First-principles data

Q: What does DFT (PBEsol) give for orthorhombic Cu4MnNiGe2S8 (#38)?
A: The net magnetic moment is 0.34 μB per atom.

Q: What does r2SCAN+D3(BJ)-ATM give for Ta on the Te site in a sheet of TeSe2 (substitution level 1/16) (remark: doubtful)?
A: The substitution energy is -2.58 eV.

Q: What does DFT (PBEsol) give for a neutral Ni antisite on the Fe site (next to 8 Fe) in tetragonal Fe5Co2Ni (#139) (calculated in a cell of 32 atoms)?
A: The density of states within about 0.4 eV of the Fermi level is 0.966 states/eV per atom, the spin polarisation near the Fermi level is -59.40 %, the net spin moment of the cell is 67.57 μB and the largest spin moment on one atom is 2.712 μB.

Q: What does HSE06 hybrid DFT give for a neutral S antisite on the P site in triclinic Y6SnP2S3 (#2) (vs. pure elements, 36 atoms/cell) (remark: doubtful: it includes the strain energy of another functional's geometry)?
A: The formation energy is -0.54 eV.

Task: estimate the r2SCAN meta-GGA result for Cd substituting for Au in Nb2AuC (R-3m) (1 in 7).
Answer: density of states within about 0.4 eV of the Fermi level 0.514 states/eV per atom

Q: What does PET-OMat-S+D3(BJ) (machine-learned potential) give for the rhombohedral BaSrPBr(11-20) surface (#160) (film 6.8 angstroms in thickness)?
A: The surface energy is 0.75 J/m².

Q: What does r2SCAN+D3(BJ) give for As on the Se site (next to 2 Pt and 1 Sn) in monoclinic SnPtSe4 (#12) (substitution level 1/24)?
A: The lattice constant a is 11.62 Å, the lattice constant b is 3.791 Å, the lattice constant c is 6.526 Å, the mean distance from the doped site to its 3 nearest neighbours is 2.550 Å and the change in volume per atom is -0.867 %.

As measured, undoped Ta2O5 (phase not stated) has a band gap of 4.2 eV (300 K).
Task: estimate the DFT (PBEsol) result for Te on the Ta site in orthorhombic Ta2O5 (#65) (doped with 25% tellurium) (remark: doubtful).
Answer: computed widest gap near the Fermi level 0.639 eV